DFT results

With r2SCAN, we obtain for an O atom (bonded to 2 In and 1 Ga; 2.50 Å from the defect) at an O vacancy holding two H (charge +2; as one H on metal and a hydroxyl; the missing O was bonded to 2 In and 2 Ga; nearest metals Ga at 1.8 Å, In at 2.0 Å, Ga at 2.4 Å, In at 2.6 Å and In at 3.7 Å) in a-InGaZnO₄ cooled at a rate of 270 × 10¹² K/s (remark: not checked against measurements; a learned potential made the glass; without the cell's charged background, about 0.2 eV higher per unit of positive charge; with the core hole its sign may differ) an initial-state O 1s core-level binding energy shift relative to the O average in the defect-free film of -0.18 eV and a defect-induced initial-state shift in the O 1s binding energy of the same atom of 0.18 eV.